Simulation summary

1. GeSi3C3Sn [P3m1, No. 156], aluminum incorporated on the silicon sublattice (next to 1 C), 1 out of 12: PBE+D3 mean density of states in a window of roughly ±0.4 eV centred on E_F 0.129 states/eV per atom